Q: What does RPBE//rev-vdW-DF2 give for the reaction NH3* + Br* → NH2* + HBr* on Sc/Si-terminated ScSi(010) (axes c < a < b) (remark: a lower minimum lies just before the saddle)?
A: The activation barrier from the separately adsorbed reactants is 2.61 eV.

Q: What does r2SCAN+rVV10//rev-vdW-DF2 give for the reaction IrF6* + B* → IrF5* + BF* on the Ir(100) surface (remark: the same calculation in rev-vdW-DF2 missed its lab check)?
A: The activation barrier from the separately adsorbed reactants is 0.72 eV.